First-principles data

Compound & Case & Functional & Bond distance of the new Hf-S bond in the product state [Å] \\
\hline
zinc-blende ZnS(110), with one H2S for each top Zn, a third of them split into SH and H & reaction S-H* + HfCl4 → S-HfCl3* + HCl (first ligand exchange), 1.22 nm² cell & r2SCAN+rVV10 & 2.52 \\